DFT results

α-cristobalite SiO2(101) with 4.9 single silanols per nm², band of the bend of OH bonded to Hf and Si (mixed with the Hf-O stretch of OH bonded to Hf; the lower in wavenumber of 2 such; one mode per cell) at the reacting site after the step O-Hf(C5H5)(OH)2* + H2O → O-Hf(OH)3* + CpH (earlier: HfCp(NMe2)3 binds at O-H and loses NMe2 as HNMe2, then H2O replaces the grafted group's NMe2 with OH, releasing HNMe2 (twice)), 1.6 nm² cell by rev-vdW-DF2 (remark: such values missed their lab check in r2SCAN+rVV10; the product may have lower forms; less sure, as it couples to atoms that were held) -> harmonic frequency 591 1/cm
clean Ru(0001), band of the antisymmetric W-C stretch of C bonded to O and W (one mode per cell) at the reacting site after the step W(CO)6 → W(CO)5* + CO*, 1.0 nm² supercell by rev-vdW-DF2 (remark: such values missed their lab check in r2SCAN+rVV10; the product may have lower forms) -> harmonic frequency 408 1/cm
hydroxylated m-HfO₂(1̄11) with 2.3 terminal and 2.3 bridging OH groups per nm², band of the skeletal bend at C bonded to C and three F (mixed with the symmetric C-F stretch of CF bonded to C and two F; skeletal bend at C bonded to C and two O; the highest in wavenumber of 4 such; one mode per cell) at the reacting site after the step OH* + CF3COOH → O2CCF3* + H2O, 1.3 nm² supercell by DFT (PBEsol) (remark: such values missed their lab check in r2SCAN+rVV10; the product may have lower forms) -> harmonic frequency 703 1/cm
hexagonal La₂O₃ in P3̄m1, zirconium–silicon defect pair (ZrLa–SiLa), charge +2, C1 but nearly Cs symmetry, local vibrational mode: the highest of 4 found about its light atoms, mainly a stretch of O-Si by r2SCAN meta-GGA (remark: its lab check passed, but had no case like this) -> harmonic vibrational frequency 886 1/cm, harmonic LVM frequency ω with ³⁰Si instead of ²⁸Si as the defect Si atom 872 1/cm, harmonic vibrational frequency with ¹⁸O substituted for ¹⁶O at an O site 1.64 Å from the defect Si atom 867 1/cm